{"compound": "hexagonal Li3P", "space_group": "P63/mmc", "system": "Ge substituting for P, under +2% of biaxial strain in the (0001) plane, 5.56% Ge", "method": "GGA-PBEsol", "cell parameter a [angstrom]": 4.314, "c lattice constant [angstrom]": 7.532, "average nearest-neighbor distance at the 11-coordinate dopant site [angstrom]": 2.700, "relative change in volume per atom [%]": 0.469}